GGA-PBEsol run on ZnIn4N4S (space group No. 160) finished: E_form = -0.13 eV/atom
r2SCAN+SOC run on Cu4SnTe4 (space group No. 121) finished: volume = 24.9 Å3/atom
r²SCAN run on Sr2CuO4 (space group No. 139) (remark: without LO-TO splitting) finished: highest-frequency Γ mode without LO–TO splitting = 554 cm⁻¹
PET-OMat-S (machine-learned potential) run on Au3Ga2 (space group No. 164) finished: E_form = -0.18 eV/atom
r²SCAN run on SrZnSn (space group No. 194) finished: lowest Γ-point phonon frequency excluding acoustic modes (imaginary reported as negative) = 61.06 cm⁻¹
r²SCAN run on Si4GeC3 (space group Cm) finished: Ge–neighbour distance averaged over the 4 closest atoms = 2.155 Å, C–neighbour distance averaged over the 4 closest atoms = 1.892 Å
GGA-PBEsol run on Ca4ZnO5 (space group No. 79) (remark: without LO-TO splitting) finished: highest-frequency Γ mode without LO–TO splitting = 440 cm⁻¹
HSE run on HfPdAgAl (space group No. 216), cell parameters taken from HfPdAgIn finished: theoretical bandgap = 0.00 eV
HSE run on La3SbBi2 (space group No. 164) finished: volume = 35.9 Å3/atom
rVV10 run on PtSnTe3S (space group No. 156) finished: D(E) averaged from about 0.2 eV below to about 0.2 eV above EF = 0.519 states/eV per atom
MN15-L run on VSnSSe3 (space group No. 8), cell parameters taken from ZrSnSSe3 finished: total magnetic moment per atom = 0.17 μ_B/atom
r2SCAN0 run on BiVO4 (bismuth orthovanadate) (space group No. 12), cell parameters taken from InVO4 finished: theoretical minimum direct band gap = 4.265 eV
r2SCAN+D3(BJ) run on GaPSiTe (space group No. 156) finished: density ρ = 4.297 g/cc, average nearest-neighbour interatomic distance = 2.416 Å, unit-cell parameter a = 3.767 Å, c lattice constant = 8.062 Å, mean distance d_avg of the 3 nearest atoms from the Te site = 2.577 Å
DFT-LDA run on Lu2PtAl3 (space group No. 166) finished: D(E) averaged from about 0.2 eV below to about 0.2 eV above EF = 0.575 states/eV per atom
SevenNet-0 (machine-learned potential) run on CaGa3Al (space group I4mm), at 2 GPa finished: volume = 20.2 Å3/atom
GGA-PBEsol run on Mg4NiRh (space group No. 65), (010) in-plane biaxial strain of -2% (remark: without LO-TO splitting) finished: highest-frequency Γ mode without LO–TO splitting = 320 cm⁻¹